Calculated properties

formula	space group	theory	result
LaCeH2S2	P-6m2	r²SCAN	formation energy -1.81 eV atom⁻¹
triclinic Nd2Mn3Sb4S12	P-1, #2	r²SCAN	NN Mn–S separation 2.44 Å; NN Sb–S separation 2.48 Å; NN Nd–S separation 2.90 Å
trigonal Li14Mn2Se9	P-3, #147	r²SCAN	V/N 19.6 A^3/atom
triclinic LiHI3	P-1, #2	r2SCAN+rVV10	V/N 30.7 A^3/atom
C17H16O4	P1	r2SCAN+rVV10	splitting of the top two valence bands 0.35 eV
hexagonal Mg2IrSi	P63/mmc, #194	r²SCAN	lightness (L*) 75; redness (a*) 1; colour coordinate b* -2; C* (CIELAB color) 2
LiAgPo	F-43m	r2SCAN+rVV10	formation energy -0.42 eV atom⁻¹
orthorhombic ScMgAgSn	Pmmm, #47	r²SCAN	NN Mg–Ag separation 2.98 Å; NN Sc–Sn separation 2.98 Å